First-principles data

a free-standing (100) film of 5 cation layers cut from body-centred tetragonal (P42/mnm) AlN (indexed on a 5.3 × 5.3 × 3.1 Å cell, bare) was studied in r²SCAN+rVV10 (remark: not checked against measurements), where its surface stress along the cell's 3.10 Å edge (positive if tensile) equals -2.58 N/m, its surface stress perpendicular to the cell's 3.10 Å edge (positive if tensile) equals -2.95 N/m and its magnitude of the shear surface stress along the cell's 3.10 Å edge equals 0.00 N/m.